Calculated properties

Compound & Space group & System & Method & Remark & Total spin moment per cell [μB] & Largest single-site spin moment (m$_{max}$) [μB] \\
\hline
Li$_2$TiTeO$_6$ & R3 & $\mathrm{Mn_{Li}}$ (3-fold site), 1 in 8 & DFT-PBEsol & doubtful: the moment doesn't fit the electron count, so bands are partly filled on this k-mesh & 4.889 & 4.023 \\